- CaTi$_2$Ir$_2$ (I4/mmm), under an applied pressure of 7.5 GPa: r²SCAN average DOS within approximately ±0.2 eV of the Fermi level 0.754 states/eV per atom
- scandium digermanide (ScGe$_2$) (Cmcm): HSE12s average DOS within approximately ±0.2 eV of the Fermi level 0.338 states/eV per atom
- AlGeSi$_6$ (R3), constrained to the SnGeSi$_6$ lattice: optB88-vdW average DOS within approximately ±0.2 eV of the Fermi level 0.263 states/eV per atom
- Zn$_2$CdAl$_2$ (I4/mmm): vdW-DF-cx average DOS within approximately ±0.2 eV of the Fermi level 0.362 states/eV per atom
- Au2Sn (I4/mmm): HSE12+SOC average DOS within approximately ±0.2 eV of the Fermi level 0.225 states/eV per atom
- InVSe$_2$ (P-6m2), sheared by +0.75% between the [0001] and [1-100] axes: OFR2 average DOS within approximately ±0.2 eV of the Fermi level 0.544 states/eV per atom, average Fermi velocity 3.472 10⁵ m/s, strain energy E$_s$ 0.059 meV atom⁻¹, shear stress component 0.095 GPa
- Ta6O (C2/m), at 5 GPa: PBEsol average DOS within approximately ±0.2 eV of the Fermi level 0.512 states/eV per atom
- Y$_3$PdAg$_2$ (P4/mmm), constrained to the Sc$_3$PdAg$_2$ lattice: r²SCAN average DOS within approximately ±0.2 eV of the Fermi level 0.643 states/eV per atom, orientationally averaged unscreened plasma frequency 5.600 eV, bare in-plane plasma frequency ω$_p$,ab 5.858 eV, c-axis Drude plasma frequency 5.047 eV, direction-averaged resistivity scaling figure of merit (ρ$_{0λ}$) 9.992 10⁻¹⁶ Ω m², ρ$_{0λ}$ within the basal plane 9.246 10⁻¹⁶ Ω m²